DFT results

Calculations on a (010) slab of Ba-Ag compound Ba$_2$Ag (No. 62) (7.1 Å thick) with r²SCAN yield an average nearest-neighbor distance of 3.225 Å, a slab thickness between the outermost nuclei of 5.022 Å and a minimum distance between any two atoms of 2.893 Å.

Calculations on a slab model of the (001) surface of rhodium boride (Rh$_2$B) (ca. 8 Å thick, outermost rhodium exchanged for palladium) with PBEsol yield an average nearest-neighbor distance of 2.040 Å, a separation of the outermost nuclei along the surface normal of 6.312 Å and a distance from a substituent to the closest unsubstituted atom of the slab of 2.050 Å.

Calculations on a (001) slab of lanthanum zinc oxide (La$_4$Zn$_2$O) (No. 139) (7.3 Å thick) with r²SCAN yield an average nearest-neighbor distance of 2.671 Å, a slab thickness between the outermost nuclei of 4.811 Å and a minimum distance between any two atoms of 2.405 Å.

With r²SCAN, we obtain for a (001) slab of Sc-Pt-Al compound ScPtAl (No. 62) (3.8 Å thick) an average nearest-neighbor distance of 2.477 Å, a slab thickness between the outermost nuclei of 2.515 Å and a minimum distance between any two atoms of 2.476 Å.

Calculations on a (001) slab of orthorhombic antiperovskite Sr$_3$SiO (7.0 Å thick) with HSE06 yield an average nearest-neighbor distance of 2.591 Å, a slab thickness between the outermost nuclei of 6.071 Å and a minimum distance between any two atoms of 2.390 Å.

With r²SCAN, we obtain for a (110) slab of Nb-W-Mo compound Nb$_2$W$_6$Mo$_3$ (No. 12) (8.8 Å thick) an average nearest-neighbor distance of 2.660 Å, a slab thickness between the outermost nuclei of 8.255 Å and a minimum distance between any two atoms of 2.614 Å.

Calculations on a (11$\bar{2}$0) slab of barium osmium fluoride (BaOsF$_6$) (No. 166) (11.3 Å thick) with HSE06 yield an average nearest-neighbor distance of 2.045 Å, a slab thickness between the outermost nuclei of 10.26 Å and a minimum distance between any two atoms of 1.906 Å.

Calculations on the (11-20) surface of Ti2GaC (R-3m) (9.1 Å film) with r²SCAN yield an average nearest-neighbor distance of 2.221 Å, a slab thickness between the outermost nuclei of 7.557 Å and a minimum distance between any two atoms of 2.012 Å.